[HSEsol+SOC] Mg6YSc3Co4 intermetallic [Cm]: theoretical E_gap = 0.00 eV
[EAM (force field)] Ag7Cu3 intermetallic [Amm2]: bulk elastic modulus = 121 GPa